Computed values

## Na2SrSnTe4 in I-42m
DFT (PBEsol) results
remark: doubtful: the gap is so narrow that the bands may be inverted
harmonic mean of the directional hole effective masses: 0.497 m_0

## Na2BaS2 in I4/mmm
WC results
VRH shear modulus G: 15.29 GPa
polycrystalline Young's modulus (Hill): 40.55 GPa
elastic stiffness constant C11: 79.72 GPa
elastic stiffness constant C12: 13.55 GPa
elastic stiffness constant C13: 20.07 GPa